Q: What does PET-OMat-S (machine-learned potential) give for the (11-20) surface of B1 C1 V1 (P-6m2) (thickness t = 6.9 Å)?
A: The surface energy γ is 1.94 J/m².